Computed values

SevenNet-l3i5 (machine-learned potential) gives Pd₃In (Pm3̄m) a V/N of 16.6 Å³/atom.
HSE06 gives hexagonal trinickel nitride (ε_[11̄00] = -0.5%, uniaxial) a V/N of 9.6 Å³/atom.
PBEsol gives CaIn₂Sb (P4/mmm) (at a pressure of 3 GPa) a V/N of 24.3 Å³/atom.
HSE06 predicts that Ru₂CoAl₂ (I4/mmm) has a V/N of 13.4 Å³/atom.